With r2SCAN+rVV10, we obtain for Ca3SSe2 in P-6m2 (remark: doubtful: it includes the strain energy of another functional's geometry) a formation energy of -2.29 eV per atom.
Calculations on ZrO2 in P42/nmc with DFT (LDA) (remark: doubtful: it includes the strain energy of another functional's geometry) yield a formation energy of -3.86 eV per atom. As measured, ZrO2 (monoclinic, P21/c) has a formation enthalpy of -1100.6 kJ/mol (298 K).
With DFT-r2SCAN, we obtain for L12 AuTi3 a formation energy of -0.27 eV per atom.
Calculations on Na2SeO3 in P321 with DFT-PBE (remark: doubtful: it includes the strain energy of another functional's geometry) yield a formation energy of -1.40 eV per atom. Experimentally, Na2SeO3 (P21/c) has a formation enthalpy of -958.6 kJ/mol (298 K).
With r2SCAN+rVV10, we obtain for ZrSeTe in P3m1 a formation energy of -1.31 eV per atom.
With DFT-PBE, we obtain for Ca2Sb in I4/mmm (remark: doubtful: it includes the strain energy of another functional's geometry) a formation energy of -0.93 eV per atom.
With vdW-DF, we obtain for Al2NP in R3m (remark: doubtful: it includes the strain energy of another functional's geometry) a formation energy of -0.86 eV per atom.
With DFT-PBE, we obtain for Ag2As2S3Te3 in Cm a formation energy of 0.04 eV per atom.
Calculations on a 2D form of BiSbSeTe2 with DFT-PBEsol yield a formation energy of -0.21 eV per atom.
With r2SCAN+rVV10, we obtain for Ti3MoW2Se12 in P-62m a formation energy of -0.90 eV per atom.
Calculations on RuCoSi2Sb2 in R3m with SevenNet-l3i5 (machine-learned potential) yield a formation energy of -0.29 eV per atom.
With MACE-MPA-0 (machine-learned potential), we obtain for Cd4SO3 in Pm-3m a formation energy of -0.88 eV per atom.